DFT results

cubic La2O3 (110)/fcc Au (110) | r2SCAN+rVV10 (remark: this method missed its lab check) | film material's bulk static relative permittivity normal to the interface: 16.6 | optical dielectric constant of the film's bulk crystal along the film normal: 4.03
cubic InP (100) on monoclinic Sb2AsS2 (20-1) | r2SCAN+rVV10 with HSE06 band edges | valence band offset (film relative to the substrate): -0.32 eV | conduction band offset (film relative to the substrate): 0.45 eV
C49-TiSi2(010) contact on Si0.5Ge0.5(001) with Sn at the Ge or Si site of the interface, 1.62·10¹⁴ at./cm² | r²SCAN (remark: an idealized interface; this method failed its lab check) | energy difference ΔE (Si site in the bulk-like region of Si0.5Ge0.5 minus main interfacial site): 0.34 eV | energy difference ΔE (Ge site in the bulk-like region of Si0.5Ge0.5 minus main interfacial site): 0.35 eV | energy change on moving the dopant from the main interface site to the Si site in the sixth atomic layer on the Si0.5Ge0.5 side: 0.34 eV | energy to move the dopant from the main interface site to the Si site in the third atomic layer of Si0.5Ge0.5: 0.15 eV | relative energy E_rel at the silicon site in the 1st atomic plane of Si0.5Ge0.5 (main interface site taken as zero): 0.00 eV | relative energy E_rel at the germanium site in the 1st atomic plane of Si0.5Ge0.5 (main interface site taken as zero): 0.02 eV
La2Sn5 deposited on In2AsP (001) | r²SCAN | interface energy E_int: -0.16 J/m^2